Computed values

ordered Hf0.5Ti0.5Si2 (space group Amm2, No. 38), silicon-site gallium (Ga_Si) (site 3 of 4), 5% Ga doping; optB88-vdW; mean density of states in a window of roughly ±0.4 eV centred on EF 0.255 states/eV per atom
BiLi2Rh4Zr (space group R-3m, No. 166), neutral lithium antisite on the zirconium site (Li_Zr), 32-atom simulation cell; DFT-PBE; mean density of states in a window of roughly ±0.4 eV centred on EF 0.404 states/eV per atom
Al4CuW (space group Cmme, No. 67), copper-site nickel (Ni_Cu), 1 in every 6 substituted; optB86b-vdW; mean density of states in a window of roughly ±0.4 eV centred on EF 0.429 states/eV per atom
AlAuO2 (space group R-3m, No. 166), neutral aluminum vacancy (V_Al), 28-atom simulation cell; DFT-PBEsol; mean density of states in a window of roughly ±0.4 eV centred on EF 0.269 states/eV per atom